An O atom (bonded to 2 In and 1 Ga; 3.17 Å from the defect) at an O vacancy with one H 2.6 Å away (charge -1; as H on metal; the missing O was bonded to 2 In and 1 Ga; the metals nearest to the vacant site are In at 1.4 Å, In at 1.9 Å, Ga at 2.2 Å, In at 3.4 Å and In at 3.4 Å) in amorphous InGaO_x (In/Ga = 2/1) was studied in r2SCAN (remark: not checked against measurements; a learned potential made the glass; metals trap two of the electrons, and in HSE06 such forms are almost never as stable as charge +1; without the cell's charged background, about 0.2 eV higher per unit of positive charge; with the core hole its sign may differ), where its ΔE_B(O 1s, initial state) with respect to the pristine-film O average equals -0.51 eV and its defect-induced initial-state shift in the O 1s binding energy of the same atom equals -0.15 eV.
An O atom (bonded to 2 Ga and 2 Zn; to 2 Ga and 1 Zn without the defect; 3.04 Å from the defect) at an O vacancy (charge 0; the missing O was bonded to 2 Ga and 1 Zn; nearest metals Ga at 1.4 Å, Zn at 1.8 Å, Ga at 2.0 Å, Zn at 3.1 Å and Zn at 3.2 Å) in amorphous GaZnO_x (Ga/Zn = 1/1) was studied in r2SCAN (remark: not checked against measurements; a learned potential made the glass; with the core hole its sign may differ), where its ΔE_B(O 1s, initial state) with respect to the pristine-film O average equals 0.60 eV and its defect-induced initial-state shift in the O 1s binding energy of the same atom equals 0.58 eV.
Within r2SCAN, an O atom (bonded to 1 In and 2 Ga; 3.35 Å from the defect) at interstitial H (charge +1; as a hydroxyl; nearest metals In at 2.6 Å, In at 2.6 Å, In at 2.6 Å, Zn at 2.7 Å and Zn at 3.0 Å) in InGaZnO4 (amorphous, quench rate = 3 K/ps) (remark: not checked against measurements; a learned potential made the glass; without the cell's charged background, about 0.2 eV higher per unit of positive charge; with the core hole its sign may differ) is found to have a ΔE_B(O 1s, initial state) with respect to the pristine-film O average of 0.22 eV and a defect-induced initial-state shift in the O 1s binding energy of the same atom of -0.06 eV.
Within r2SCAN, an O atom (bonded to 2 Ga and 1 Zn; 3.62 Å from the defect) at an O vacancy (charge +2; the missing O was bonded to 2 Ga and 1 Zn; nearest metals Ga at 2.1 Å, Zn at 2.1 Å, Ga at 2.5 Å, Zn at 2.8 Å and Ga at 3.1 Å) in amorphous Ga-Zn oxide (Ga:Zn = 2:1) (remark: not checked against measurements; a learned potential made the glass; includes a lasting rearrangement of the glass; without the cell's charged background, about 0.2 eV higher per unit of positive charge; with the core hole its sign may differ) is found to have a ΔE_B(O 1s, initial state) with respect to the pristine-film O average of 0.25 eV and a defect-induced initial-state shift in the O 1s binding energy of the same atom of -0.25 eV.
An O atom (bonded to 1 In, 1 Ga and 1 Zn; 2.87 Å from the defect) at interstitial H (charge -1; as H on metal; nearest metals Ga at 1.7 Å, Ga at 1.8 Å, Ga at 2.7 Å, Ga at 2.9 Å and Zn at 3.2 Å) in amorphous oxide with a metal composition of In:Ga:Zn = 1:4:1 was studied in r2SCAN (remark: not checked against measurements; a learned potential made the glass; usually not the lowest form at this charge; without the cell's charged background, about 0.2 eV higher per unit of positive charge; with the core hole its sign may differ), where its ΔE_B(O 1s, initial state) with respect to the pristine-film O average equals -0.54 eV and its defect-induced initial-state shift in the O 1s binding energy of the same atom equals 0.00 eV.
Within r2SCAN, an O atom (neighbours Ga at 1.84 Å (which has 4 O), In at 2.03 Å (4 O), In at 2.23 Å (4 O); 3.54 Å from the defect) at an O vacancy (charge 0; the missing O was bonded to 1 In and 2 Ga; nearest metals In at 1.6 Å, Ga at 1.7 Å, Ga at 2.4 Å, Ga at 3.2 Å and Ga at 3.7 Å) in amorphous InGaO_x (In/Ga = 1/2) (remark: not checked against measurements; a learned potential made the glass; with the core hole its sign may differ) is found to have a ΔE_B(O 1s, initial state) with respect to the pristine-film O average of 0.21 eV and a defect-induced initial-state shift in the O 1s binding energy of the same atom of -0.46 eV.
An O atom (bonded to 4 In; to 3 In without the defect; 3.73 Å from the defect) at two interstitial H from a split H2 (charge 0; as one H on metal and a hydroxyl; the metals nearest to either H are In at 1.9 Å, In at 2.0 Å, In at 2.5 Å, In at 2.6 Å and In at 2.7 Å) in amorphous oxide with a metal composition of In:Ga:Zn = 10:1:1 was studied in r2SCAN (remark: not checked against measurements; a learned potential made the glass; with the core hole its sign may differ), where its ΔE_B(O 1s, initial state) with respect to the pristine-film O average equals -0.10 eV and its defect-induced initial-state shift in the O 1s binding energy of the same atom equals 0.13 eV.
An O atom (bonded to 3 In and 1 Zn; 2.92 Å from the defect) at an O vacancy with one H 3.9 Å away (charge -1; as H on metal; the missing O was bonded to 1 In, 2 Ga and 1 Zn; the metals nearest to the vacant site are Ga at 1.8 Å, In at 2.0 Å, In at 2.2 Å, Zn at 2.5 Å and In at 3.2 Å) in amorphous oxide with a metal composition of In:Ga:Zn = 1:2:1 was studied in r2SCAN (remark: not checked against measurements; a learned potential made the glass; the structure isn't a minimum in HSE06; metals trap two of the electrons, and in HSE06 such forms are almost never as stable as charge +1; without the cell's charged background, about 0.2 eV higher per unit of positive charge; with the core hole its sign may differ), where its ΔE_B(O 1s, initial state) with respect to the pristine-film O average equals -0.72 eV and its defect-induced initial-state shift in the O 1s binding energy of the same atom equals -0.38 eV.
An O atom (bonded to 3 Ga; 3.75 Å from the defect) at an O vacancy holding two H (charge 0; as two H on metals; the missing O was bonded to 3 Ga; nearest metals Ga at 1.7 Å, Ga at 1.9 Å, Ga at 2.1 Å, Zn at 2.9 Å and Ga at 3.0 Å) in amorphous GaZnO_x (Ga/Zn = 5/1) was studied in r2SCAN (remark: not checked against measurements; a learned potential made the glass; with the core hole its sign may differ), where its ΔE_B(O 1s, initial state) with respect to the pristine-film O average equals 0.37 eV and its defect-induced initial-state shift in the O 1s binding energy of the same atom equals 0.02 eV.
Within r2SCAN, an O atom (bonded to 4 In; 3.95 Å from the defect) at interstitial H (charge -1; as a hydroxyl; nearest metals In at 2.6 Å, In at 2.6 Å, In at 2.7 Å, Zn at 2.9 Å and In at 2.9 Å) in amorphous InZnO_x (In/Zn = 5/1) (remark: not checked against measurements; a learned potential made the glass; it may ionize in a larger cell; metals trap two of the electrons, and in HSE06 such forms are almost never as stable as charge +1; includes a lasting rearrangement of the glass; without the cell's charged background, about 0.2 eV higher per unit of positive charge; with the core hole its sign may differ) is found to have a ΔE_B(O 1s, initial state) with respect to the pristine-film O average of 0.35 eV and a defect-induced initial-state shift in the O 1s binding energy of the same atom of 0.14 eV.
Within r2SCAN, an O atom (bonded to 2 In and 1 Zn; 2.85 Å from the defect) at an O vacancy (charge +2; the missing O was bonded to 3 In and 1 Zn; nearest metals Zn at 2.1 Å, In at 2.4 Å, In at 2.5 Å, In at 3.0 Å and Zn at 3.7 Å) in amorphous InZnO_x (In/Zn = 2/1) (remark: not checked against measurements; a learned potential made the glass; includes a lasting rearrangement of the glass; without the cell's charged background, about 0.2 eV higher per unit of positive charge; with the core hole its sign may differ) is found to have a ΔE_B(O 1s, initial state) with respect to the pristine-film O average of -0.49 eV and a defect-induced initial-state shift in the O 1s binding energy of the same atom of -0.09 eV.